Calculated properties

[DFT-r2SCAN] BaPtPdAl2 (Cmme, No. 67), Sr incorporated on the Ba sublattice, on 1 of 6 sublattice sites: mean density of states in a window of roughly ±0.4 eV centred on EF = 0.539 states/eV per atom
[DFT-PBEsol] RhPtNiAl3 (P4mm, No. 99): volume per atom = 13.1 Å^3/atom
[DFT (LDA)] orthorhombic copper germanium selenide (010), 5.8 Å thick film: mean density of states in a window of roughly ±0.2 eV centred on EF = 0.255 states/eV per atom
[DFT-r2SCAN] CoPt7 (Fm-3m), Ir substituting for Co, 1 in 4: maximum local spin moment = 2.352 μ_B
[DFT-r2SCAN] tin selenide (P21/m, No. 11): me* = 0.19 m_0
[PBEsol+DMFT] Zr2VCN2 (P3m1, No. 156), Mn incorporated on the vanadium sublattice, on 1 of 4 sublattice sites: largest persistent d-electron local moment in the paramagnet = 2.861 μ_B, largest unscreened (instantaneous) d-shell local moment = 3.220 μ_B
[DFT-HSE06] K3WS4 (I-43m), (001) surface, 7.6 Å film (remark: doubtful): mean density of states in a window of roughly ±0.2 eV centred on EF = 0.620 states/eV per atom
[BEEF-vdW] PdAu2 (10-11) (R-3m, No. 166), 13.5 Å thick film (remark: doubtful: it includes the strain energy of another functional's geometry): surface energy σ = 1.12 J/m^2
[r²SCAN+rVV10] Co3CuAl2 (P4mm) (remark: doubtful: it includes the strain energy of another functional's geometry): formation energy from the elements = -0.20 eV per atom
[BLYP+U] LaCmCl6 (P-6): calculated bandgap = 3.81 eV
[DFT-HSE06] BaCu2Si (Pmmn, No. 59): mean density of states in a window of roughly ±0.2 eV centred on EF = 0.268 states/eV per atom
[DFT (LDA)] trivanadium heptoxide (Pmmn, No. 59), neutral vanadium vacancy (8-fold site), supercell of 40 atoms, under oxygen-rich conditions (remark: doubtful: it includes the strain energy of another functional's geometry): energy of formation = -0.26 eV